DFT results

AuSn4 (001)/CdCl2 (0001); r²SCAN+rVV10; closest atomic contact across the interface: 3.64 angstrom; interfacial dipole: 0.08 eV
HfW2 (110)/Te (10-10); r²SCAN+rVV10; closest atomic contact across the interface: 2.65 angstrom; interfacial dipole: -0.44 eV